We ran r2SCAN+rVV10 on Hf3Se4 (P63/mmc) and found that its shear modulus is 34 GPa and its Young's modulus is 86 GPa.
We ran r2SCAN on SrTa2Si4O14 (Pc) and found that its shear modulus is 58 GPa and its Young's modulus is 145 GPa.
When TiVO4 (C2/m) is calculated with r2SCAN+U, the shear modulus is 63 GPa and the Young's modulus is 169 GPa.
We ran r2SCAN on Ba4Ru3O15 (Cmc21) and found that its shear modulus is 13 GPa and its Young's modulus is 34 GPa.
We ran r2SCAN on BeWSiC2 (P3m1) and found that its shear modulus is 153 GPa and its Young's modulus is 368 GPa.
When ZnCuYAsP (P3m1) is calculated with r2SCAN, the shear modulus is 44 GPa and the Young's modulus is 113 GPa.
When NiCo2MnV2Sb3 (Imm2) is calculated with r2SCAN, the shear modulus is 65 GPa and the Young's modulus is 167 GPa.
We ran r2SCAN+rVV10 on Sc2(CN2)3 (R-3c) and found that its shear modulus is 30 GPa and its Young's modulus is 80 GPa.